Cs2Hg3S4 in Ibam, orthorhombic; r2SCAN+rVV10; shear elastic modulus: 13 GPa; tensile modulus: 33 GPa